Calculated properties

Calculations on monoclinic Pd12Pt5Au (space group C2/m) with DFT (r2SCAN) yield an absolute local spin moment on Pd including SOC of 0.10 Bohr magnetons, an absolute local spin moment on Pt including SOC of 0.13 Bohr magnetons and a total ms (with SOC) of 1.82 μB per formula unit. With DFT (r2SCAN), we obtain for URu2Rh (space group P4/mmm) a ⟨q_Bader⟩(U) of 1.32 e, a ⟨q_Bader⟩(Ru) of -0.37 e and a ⟨q_Bader⟩(Rh) of -0.57 e.